First-principles data

[HSE12] WTaGe(10-10) in P-62m, no. 189, film thickness 18.3 Å: work function Φ = 4.65 eV
[HSE06 hybrid DFT] Mo3Ta3C4(1 1 0) in P4mm, no. 99, film thickness 8.8 Å (remark: doubtful: it includes the strain energy of another functional's geometry): surface energy γ = 1.73 J/m^2